Simulation summary

- (0001)-oriented zeta-Nb$_4$C$_3$ surface: DFT (r2SCAN) surface energy γ 2.34 J/m2
- (130)-oriented orthorhombic ZrHf$_2$N$_4$ surface (space group No. 63): DFT (r2SCAN) surface energy γ 1.76 J/m2
- MgZn7Sn8As16 (space group I-4), (112) surface: DFT (r2SCAN) (remark: may be polar) surface energy γ 0.78 J/m2
- (01$\bar{1}$2)-oriented rhombohedral SnAgLi$_3$ surface (space group No. 160): r2SCAN+rVV10 surface energy γ 0.77 J/m2
- (0001)-oriented trigonal Bi$_2$K$_3$I$_6$Br$_3$ surface (space group No. 164): r2SCAN+rVV10 surface energy γ 0.08 J/m2
- (112)-oriented orthorhombic NiVGe surface (space group No. 62): DFT (r2SCAN) surface energy γ 1.91 J/m2
- (11$\bar{2}$)-oriented monoclinic Hf$_6$ScN surface (space group No. 15): DFT (r2SCAN) surface energy γ 2.12 J/m2
- PdAl (space group P213), (201) surface: DFT (r2SCAN) surface energy γ 1.66 J/m2
- Ta4SiTe4 (space group Pbam), (120) surface: r2SCAN+rVV10 surface energy γ 0.18 J/m2
- (20$\bar{2}$1)-oriented hexagonal Au$_2$Ba surface (space group No. 191): DFT (r2SCAN) surface energy γ 0.65 J/m2
- HgZn3O4 (space group Pm), (310) surface: DFT (r2SCAN) surface energy γ 0.83 J/m2
- (102)-oriented tetragonal Zn$_2$HgMgSe$_4$ surface (space group No. 121): r2SCAN+rVV10 surface energy γ 0.49 J/m2
- (110)-oriented A15 IrNb$_3$ surface: DFT (r2SCAN) surface energy γ 2.92 J/m2
- SrBi2 (space group P21/m), (11-2) surface: r2SCAN+rVV10 surface energy γ 0.59 J/m2
- (310)-oriented cubic W$_7$Ta surface (space group No. 229): r2SCAN+rVV10 surface energy γ 4.40 J/m2
- (110)-oriented orthorhombic SnTiO$_4$ surface (space group No. 65): r2SCAN+rVV10 surface energy γ 1.45 J/m2
- (110)-oriented stannite CdCu$_2$GeTe$_4$ surface: DFT (r2SCAN) (remark: may be polar) surface energy γ 0.40 J/m2
- (201)-oriented orthorhombic Ac$_4$AsTe$_3$ surface (space group No. 65): DFT (r2SCAN) surface energy γ 0.50 J/m2
- (21$\bar{3}$0)-oriented hexagonal Bi$_2$PtZr$_6$ surface (space group No. 189): DFT (r2SCAN) surface energy γ 1.50 J/m2
- (107)-oriented tetragonal Pt$_3$Ru$_2$ surface (space group No. 139): DFT (r2SCAN) surface energy γ 2.14 J/m2
- Zn5TeSe4 (space group I-4m2), (100) surface: DFT (r2SCAN) surface energy γ 0.39 J/m2
- P4O6 (space group I-43m), (211) surface: r2SCAN+rVV10 surface energy γ 0.08 J/m2
- (001)-oriented orthorhombic Al$_2$Y$_7$Te$_2$ surface (space group No. 44): DFT (r2SCAN) surface energy γ 0.85 J/m2
- (121)-oriented tetragonal Pd$_2$La$_2$O$_5$ surface (space group No. 84): DFT (r2SCAN) surface energy γ 1.19 J/m2